Calculated properties

Q: What does PBEsol give for Co4GeSi3 (space group P21) (+1.5% uniaxial strain along [001])?
A: The lattice constant a is 6.249 Å, the lattice constant b is 4.422 Å, the lattice constant c is 6.395 Å, the density is 7.379 g/cm³, the mean distance to the nearest neighbour is 2.313 Å and the shortest distance from Ge to its first shell of neighbours is 2.355 Å.

Q: What does PBE give for Mg3S2Se (space group P3m1) (at 3 GPa)?
A: The calculated band gap is 2.96 eV.